We ran r2SCAN on Pd3AuZn4 (P4/mmm) and found that its phonon-limited basal-plane resistivity at room temperature is 9.471 micro-ohm cm, its c-axis resistivity due to electron-phonon scattering at room temperature is 6.723 micro-ohm cm, its electron-phonon mass enhancement parameter λ is 0.359 and its electron mean free path λ (300 K) is 16.59 nm.
When Mg2Sn (P63/mmc) (same cell size and shape as Mg2Ga) is calculated with r2SCAN, the phonon-limited basal-plane resistivity at room temperature is 7.443 micro-ohm cm, the c-axis resistivity due to electron-phonon scattering at room temperature is 8.553 micro-ohm cm, the electron-phonon mass enhancement parameter λ is 0.448 and the electron mean free path λ (300 K) is 14.19 nm.
We ran r2SCAN on ordered Sr1.5Ca0.5Mg (P4/mmm) and found that its phonon-limited basal-plane resistivity at room temperature is 22.52 micro-ohm cm, its c-axis resistivity due to electron-phonon scattering at room temperature is 25.89 micro-ohm cm, its electron-phonon mass enhancement parameter λ is 0.260 and its electron mean free path λ (300 K) is 8.554 nm.
We ran r2SCAN on YPd5Sn (P4/mmm) and found that its phonon-limited basal-plane resistivity at room temperature is 7.026 micro-ohm cm, its c-axis resistivity due to electron-phonon scattering at room temperature is 8.050 micro-ohm cm, its electron-phonon mass enhancement parameter λ is 0.099 and its electron mean free path λ (300 K) is 36.02 nm.
When PdIn (R-3m) is calculated with PBEsol, the phonon-limited basal-plane resistivity at room temperature is 11.33 micro-ohm cm, the c-axis resistivity due to electron-phonon scattering at room temperature is 5.875 micro-ohm cm, the electron-phonon mass enhancement parameter λ is 0.332 and the electron mean free path λ (300 K) is 13.30 nm.
We ran r2SCAN on BaZnSi3 (I4mm) and found that its phonon-limited basal-plane resistivity at room temperature is 14.67 micro-ohm cm, its c-axis resistivity due to electron-phonon scattering at room temperature is 129.0 micro-ohm cm, its electron-phonon mass enhancement parameter λ is 0.622 and its electron mean free path λ (300 K) is 7.078 nm.
When Pt2Zn2Ge (P-3m1) is calculated with r2SCAN, the phonon-limited basal-plane resistivity at room temperature is 14.75 micro-ohm cm, the c-axis resistivity due to electron-phonon scattering at room temperature is 33.05 micro-ohm cm, the electron-phonon mass enhancement parameter λ is 0.593 and the electron mean free path λ (300 K) is 6.349 nm.
We ran r2SCAN on Mg4PdAg (P4/mmm) and found that its phonon-limited basal-plane resistivity at room temperature is 4.777 micro-ohm cm, its c-axis resistivity due to electron-phonon scattering at room temperature is 5.297 micro-ohm cm, its electron-phonon mass enhancement parameter λ is 0.226 and its electron mean free path λ (300 K) is 22.36 nm.